Computed values

ordered GaSb0.5As0.5 (space group #115), 2 + 2 superlattice / DFT (PBEsol) (remark: doubtful) / elastic Debye temperature 254.2 K
ordered Ga0.5Al0.5P (space group #115) / DFT (PBE) / hole mass (harmonic mean over directions) 0.278 m_e
PdPtNi2Ge4 (space group Pm), 1 + 1 superlattice / DFT (PBE) / density of states within about 0.4 eV of the Fermi level 0.324 states/eV per atom
BaLaSi4 (space group #191) / PW91 (remark: doubtful: it includes the strain energy of another functional's geometry) / formation energy -0.49 eV per atom
MoSeTe, sheet, two layers, turned 180°, Se over Mo / hybrid DFT (HSE06) (remark: doubtful) / electron affinity 3.33 eV
Ga2TeSe, sheet, two layers, parallel, Se over Te / HSE06@PBE / calculated smallest direct gap 1.552 eV
TiTaMo (space group #74) / DFT (PBE) / density of states within about 0.4 eV of the Fermi level 0.786 states/eV per atom
MnS2, freestanding sheet / DFT (r2SCAN) (remark: not the ground state) / ionization energy 5.77 eV
AgAlTe2 (space group I-42d) / DFT (r2SCAN) / hole mass (harmonic mean over directions) 0.312 m_e
ZnMnSeS (space group #156), 2 + 2 superlattice / DFT (LDA) / magnetic moment 1.25 μB per atom
YBiSc2O6 (space group P-6m2), 2 + 2 superlattice / MACE-MPA-0 (machine-learned potential) / shear modulus (Hill average) 55.92 GPa / Young's modulus (Hill average) 147.3 GPa / Poisson's ratio (Hill average) 0.317 / longitudinal speed of sound in a polycrystal 6.107 km/s / transverse speed of sound in a polycrystal 3.162 km/s / elastic Debye temperature 433.5 K
Cs2LiBi (space group #63) / PET-MAD-S 1.6 (machine-learned potential) / formation energy -0.55 eV per atom